DFT results

1. an adatom of Ni on free-standing monolayer 2H-MoS2: rev-vdW-DF2 (remark: not checked against measurements) E<sub>f</sub>(q = 0), μ_Ni = μ(fcc Ni) 1.45 eV
2. substrate-free 1L 2H-WS<sub>2</sub> with one Zr adatom: r²SCAN+rVV10 (remark: the same atoms are lower as another defect; not checked against measurements) formation energy in the 0 charge state from hcp Zr 3.71 eV
3. NO on Se's site in free-standing monolayer 2H-WSe2: r²SCAN+rVV10 (remark: not checked against measurements) formation energy when neutral (from N2 gas, O2 gas and solid Se) 0.87 eV
4. Hf substituting for Mo in free-standing monolayer 2H-MoSe<sub>2</sub>: r²SCAN+rVV10 (remark: a lower bound, as the guest's own compounds aren't counted; not checked against measurements) E^f[D^0] at the Mo-rich limit, with hcp Hf as the Hf reservoir -0.60 eV, E^f[D^0] at the Se-rich limit, with hcp Hf as the Hf reservoir -2.64 eV
5. B-site carbon with a neighboring hydrogen adatom in a substrate-free single layer of h-BN: HSE06 (remark: a lower bound, as the guest's own compounds aren't counted; not checked against measurements) formation energy for q = 0, B-rich, with μ_C set by graphite and μ_H by H<sub>2</sub> gas 3.12 eV, formation energy for q = 0, N-rich, with μ_C set by graphite and μ_H by H<sub>2</sub> gas 0.45 eV
6. adatom of Au on the Se face of free-standing Janus 2H-MoSSe monolayer: r²SCAN+rVV10 (remark: not checked against measurements) E<sub>f</sub>(q = 0), μ_Au = μ(fcc Au) 2.82 eV